Zr3NbN4 (space group Pm-3m)
functional: HSE
remark: doubtful: the cell and its end members may not have kept one structure
energy of mixing from ZrN and NbN in the Fm-3m structure: 23.38 meV/atom